- soda niter (NaNO₃), -2% biaxial strain in the (0001) plane: PBE+D3 minimum optical phonon frequency ω_min at the Γ point (imaginary modes negative) 32.28 cm⁻¹
- Ba2SrSn3O9 (Cmmm): PBE (remark: doubtful) orientationally averaged effective hole mass (harmonic average) 0.989 mₑ
- LaTiAl4 (P6/mmm), +4.5% uniaxial strain along [11-20]: PBEsol atomic volume 20 A^3/atom
- monoclinic tin platinum sulfide SnPtS₄ (P2/m, no. 10), +0.5% biaxial strain in the (100) plane: PBE0@PBE calculated Eg (direct) 2.229 eV
- tetragonal Br1 Ni2 Sb1 (P4̄m2, no. 115), on the lattice of Ni2AsBr: PBEsol mean nearest-neighbour distance 2.320 Å, ⟨dNN⟩ (Sb site, 4-fold coordination) 2.373 Å
- monoclinic Na3 O8 P2 V1 (C2/c, no. 15): PBE+U atomic volume 12 A^3/atom
- orthorhombic hafnium niobium silicide HfNbSi₂ (Immm, no. 71): PBEsol (remark: without LO-TO splitting) maximum zone-center phonon frequency (no LO-TO splitting) 364 cm⁻¹
- trigonal Ga1 Nb1 S2 Se2 (P3m1, no. 156): PBE+D3(BJ) enthalpy of formation -0.6 eV per atom
- MgZn4S4Se (R3m), +1.2% biaxial strain in the (0001) plane: PBEsol out-of-plane strain normal to (0001) -0.794 %
- FeB-type YPt (Pnma, no. 62), +1.2% uniaxial strain along [001]: r2SCAN calculated band gap Eg 0.0 eV
- Ge1 S1 Se1, two-dimensional crystal, -1.5% biaxial strain in its plane: LAK (remark: doubtful) electron affinity (EA) 5.7 eV
- cubic barium calcium titanium oxide BaCaTi₂O₆ (Fm3̄m, no. 225), +3% biaxial strain in the (110) plane: PBEsol atomic volume 12 A^3/atom